First-principles data

| Formula | Symmetry | Case | Method | Remark | Minimum Pd–La interatomic distance in charge state -2 [Å] |
|---|---|---|---|---|---|
| cubic lanthanum oxide | Ia3̄, cubic | Pd interstitial (Pdᵢ) | hybrid DFT (HSE06) | the guest may have taken a host atom's site | 2.67 |